With DFT (PBEsol), we obtain for a neutral O vacancy (site 4 of 4) in BaPbZr2O6 (Amm2, #38) (supercell of 30 atoms) an average outward breathing displacement of the defect's nearest neighbours of 0.198 Å and a maximum host-atom displacement Δr_max of 0.881 Å.
Calculations on neutral antisite Ru on the Si sublattice in FeSi-type RuSi (supercell of 32 atoms) with DFT (PBEsol) yield an average outward breathing displacement of the defect's nearest neighbours of -0.006 Å and a maximum host-atom displacement Δr_max of 0.255 Å.
Calculations on a neutral Ta vacancy in TaNbC2 (R-3m, #166) (supercell of 28 atoms) with DFT (PBE) yield an average outward breathing displacement of the defect's nearest neighbours of 0.048 Å and a maximum host-atom displacement Δr_max of 0.116 Å.
With r2SCAN+D3(BJ), we obtain for a neutral S vacancy (next to 1 Ge and 2 Si) in SnSiGe2S4Se4 (Pm) (24-atom cell) an average outward breathing displacement of the defect's nearest neighbours of 0.117 Å and a maximum host-atom displacement Δr_max of 0.473 Å.
With PBE+D3(BJ), we obtain for a neutral S vacancy (next to 3 W) in NbWS2Se2 (P3m1) (24-atom cell) an average outward breathing displacement of the defect's nearest neighbours of -0.036 Å and a maximum host-atom displacement Δr_max of 0.041 Å.
With DFT (PBE), we obtain for neutral antisite Mg on the Si sublattice in Mg2SnSiN4 (I-4, #82) (supercell of 40 atoms) an average outward breathing displacement of the defect's nearest neighbours of 0.272 Å and a maximum host-atom displacement Δr_max of 0.273 Å.
With DFT (PBEsol), we obtain for a neutral Sc vacancy (site 2 of 2) in Sc2Zn2InGaO8 (Cm, #8) (supercell of 28 atoms) an average outward breathing displacement of the defect's nearest neighbours of 0.265 Å and a maximum host-atom displacement Δr_max of 0.723 Å.
With DFT (PBE), we obtain for a neutral Zn vacancy (site 2 of 2) in CdZn2S3 (R3, #146) (supercell of 24 atoms) an average outward breathing displacement of the defect's nearest neighbours of -0.037 Å and a maximum host-atom displacement Δr_max of 0.146 Å.